DFT results

HSE06 gives NdI2Br (space group C2/m) (remark: 4f levels left out) a calculated direct gap E<sub>g</sub>^dir of 3.60 eV, a calculated E<sub>g</sub>^SOC of 3.39 eV and a calculated lowest direct bandgap including spin-orbit interaction of 3.46 eV.
r2SCAN predicts that stannite copper iron tin sulphide has a Fe-projected spin moment magnitude from a calculation with spin-orbit coupling of 3.22 μ_B.
r2SCAN predicts that KNaPuF6 (space group P-31c) has a Pu magnetic moment of 3.51 μ_B.
r2SCAN+U+rVV10 gives Rb<sub>2</sub>CuMnI<sub>6</sub> (space group Cm, #8) a V<sub>zz</sub>(Cu) of 2.83 ×10²¹ V/m², a η<sub>Q</sub>(Cu) of 0.62, a magnitude of the Cu quadrupole coupling constant of 15.0 MHz, a frequency of the uppermost Cu NQR line of 7.99 MHz, a V<sub>zz</sub>(Mn) of 3.58 ×10²¹ V/m² and a η<sub>Q</sub>(Mn) of 0.13.
r2SCAN+U predicts that BaSr<sub>7</sub>Cu<sub>3</sub>Co<sub>5</sub>O<sub>24</sub> (space group Cm, #8) has a magnetization of 0.39 T and a spin polarization at the Fermi level of -45 %.
r2SCAN+U+rVV10 predicts that Rb<sub>2</sub>Cu<sub>3</sub>PaCl<sub>12</sub> (space group C2/m, #12) has a Bader partial charge averaged over Rb sites of 0.88 e, a Bader partial charge averaged over Cu sites of 0.88 e, a Bader partial charge averaged over Pa sites of 2.67 e and a Bader partial charge averaged over Cl sites of -0.59 e.
r2SCAN predicts that triclinic potassium gadolinium double molybdate has an effective hole mass along a direction 2° from the a axis of 4.8 m0, a hole effective mass along [01−1] of 20 m0 and an effective mass of holes at 28° to the ac-plane normal of 35 m0.
r2SCAN gives La<sub>8</sub>RhIn<sub>2</sub> (space group C2/m, #12) a reflectivity for light of wavelength 450 nm of 61 %, a reflectivity for light of wavelength 550 nm of 60 %, a reflectivity for light of wavelength 633 nm of 61 % and a reflectivity for light of wavelength 650 nm of 61 %.
r2SCAN gives BaCa<sub>2</sub>YAu<sub>4</sub> (space group R-3m, #166) a 5d-projected local density of states at the Fermi level per eV per barium atom of 1.00, a 3d-projected local density of states at the Fermi level per eV per calcium atom of 0.43, a 4d-projected local density of states at the Fermi level per eV per yttrium atom of 1.02 and a 5d-projected local density of states at the Fermi level per eV per gold atom of 0.053.
r2SCAN predicts that CaIrInSn (space group Amm2, #38) has a shear modulus G of 39.4 GPa, a Young's modulus of 102 GPa, a lateral contraction ratio ν of 0.29, a density ρ of 8.66 g/cm³, a hydrostatic bulk modulus of 79.8 GPa and an A^U of 0.76.
r2SCAN predicts that TiFe<sub>3</sub> (space group Fm-3m, #225) has an interband contribution to ε<sub>2</sub> at 3 eV of 16 and an interband contribution to ε<sub>2</sub> at 5 eV of 6.8.
r2SCAN predicts that YPd3Si (space group P4mm) has a shear modulus G of 48.7 GPa, a Young's modulus of 131 GPa, a lateral contraction ratio ν of 0.34, a density ρ of 8.22 g/cm³, a hydrostatic bulk modulus of 136 GPa and an A^U of 0.20.